polar orthorhombic ZrO2 (space group 29) with cation-site Mg at 3.12% and compensating O vacancies on 1.56% of the O sublattice, (001) film at +3% biaxial strain, one quasi-random Zr31MgO63 cell by HSE06 on r2SCAN+rVV10 geometries (remark: not checked against measurements) => calculated energy band gap (counting any defect levels) 5.14 eV
Si-doped polar orthorhombic HfO2 (Pca2₁) with Si on 6.25% of cation sites, (001) film at 0% biaxial strain, one quasi-random Hf30Si2O64 cell by HSE06 on r2SCAN+rVV10 geometries (remark: not checked against measurements) => calculated energy band gap (counting any defect levels) 6.10 eV
monoclinic (P21/c) ZrO2 with N on 3.12% of the anion sites and F on 3.12% of the anion sites, stress-free, Zr32O60N2F2 cell by HSE06 (remark: not checked against measurements) => calculated energy band gap (counting any defect levels) 5.02 eV
Ti-doped polar orthorhombic HfO2 (Pca2₁) with Ti on 6.25% of cation sites, clamped to the polar phase's (111) plane at 0% biaxial strain, in its own lowest orientation, one quasi-random Hf30Ti2O64 cell by LDA (remark: not checked against measurements) => calculated energy band gap (counting any defect levels) 3.03 eV